Computed values

[HSE06] tetragonal In2NbRh3 in No. 123: average DOS within approximately ±0.2 eV of the Fermi level = 0.412 states/eV per atom, GH = 74.90 GPa, Young's modulus (Voigt–Reuss–Hill average) = 198.4 GPa, C11 = 265.7 GPa, C12 = 136.8 GPa, C13 = 155.9 GPa
[r²SCAN] cubic Cu2HfIn in No. 225: average DOS within approximately ±0.2 eV of the Fermi level = 0.302 states/eV per atom, Fermi velocity averaged over the Fermi surface = 7.796 10⁵ m/s, unscreened plasma energy averaged over polarisation directions = 5.603 eV, ρ0λ averaged over transport directions = 12.49 10⁻¹⁶ Ω m²
[LAK] tetragonal CdS2Sn in No. 123, using the CdPbS2 cell parameters: average DOS within approximately ±0.2 eV of the Fermi level = 0.132 states/eV per atom
[LDA (VWN)] LaCuSb in P-6m2: average DOS within approximately ±0.2 eV of the Fermi level = 0.851 states/eV per atom, Fermi velocity averaged over the Fermi surface = 2.895 10⁵ m/s
[HSE06] tetragonal PdV2 in No. 129, at 6 GPa: average DOS within approximately ±0.2 eV of the Fermi level = 0.597 states/eV per atom
[revTPSS] CaIrRuGe2 in I-4m2: average DOS within approximately ±0.2 eV of the Fermi level = 0.501 states/eV per atom
[GAM] monoclinic Al2Cu in No. 10: average DOS within approximately ±0.2 eV of the Fermi level = 0.280 states/eV per atom, unscreened plasma energy averaged over polarisation directions = 7.550 eV, ρ0λ averaged over transport directions = 9.534 10⁻¹⁶ Ω m²
[HSEsol] SnSeTe in P-3m1: average DOS within approximately ±0.2 eV of the Fermi level = 0.437 states/eV per atom